DFT results

- fluorinated monoclinic HfO2(001), with 7.6 bridging F per nm², surface Hf atom (bonded to 4 O and 2 F, and to O of the adsorbate; 1.0 Å below the adsorbate-free surface's top heavy atom) beside intact adsorbed RuO4, coverage 0.95 per nm²: PBEsol ΔSCF on r2SCAN+rVV10 geometries (remark: its lab check passed, but had no case like this; one of several forms of this termination; the surface is metastable, as it has a lower form; less sure for a transition metal in a compound) ΔBE(Hf 4f7/2) vs. the substrate peak 0.14 eV